Calculated properties

Formula  Symmetry  System  Theory  E<sub>vac</sub> − E<sub>CBM</sub> [eV]  measured
ilmenite-type magnesium metasilicate (11-20)  -  9.4-Å-thick slab  r²SCAN  2.48  -
GaInO3  R-3  (0001) surface, 18.8 Å film  rSCAN  4.24  -
orthorhombic SnHfO<sub>4</sub> (1 0 0)  Cmmm  10.1-Å-thick slab  GGA-PBE  6.12  -
rutile SnO2  P42/mnm  (100) surface, 11.9 Å film  PBE+D3(BJ)  6.47  SnO2 (rutile, P42/mnm): electron affinity 4.5 eV (approximate, from conduction band minimum versus vacuum)